Calculated properties

1. (001) scheelite-type rubidium perrhenate surface, 9.7 Å thin film: r2SCAN E_vac − E_CBM 3.09 eV
2. AsP (P3m1), sheet, 1 layer: v2-sregTM (remark: doubtful) E_vac − E_CBM 4.22 eV
3. (10-11) trigonal SnAlO3 surface (P-31m, trigonal), 10.8 Å thin film: LDA E_vac − E_CBM 5.81 eV
4. rhombohedral lutetium oxybromide (R-3m, rhombohedral), atomically thin sheet, layer count 1: r2SCAN+D4 E_vac − E_CBM 3.16 eV
5. (010) monoclinic Bi3AsTe3 surface (P2_1/m, monoclinic), 4.3 Å thin film: BLYP E_vac − E_CBM 4.05 eV
6. (100) orthorhombic barium zincate surface (Pnma, orthorhombic), 11.9 Å thin film: r2SCAN E_vac − E_CBM 1.41 eV
7. (001) monoclinic lanthanum sesquiselenide surface (P2_1/m, monoclinic), 8.4 Å thin film: r2SCAN E_vac − E_CBM 2.68 eV
8. (110) tetragonal cadmium(II) oxide surface (I4/m, tetragonal), 12.8 Å thin film: vdW-DF3-opt2 E_vac − E_CBM 5.13 eV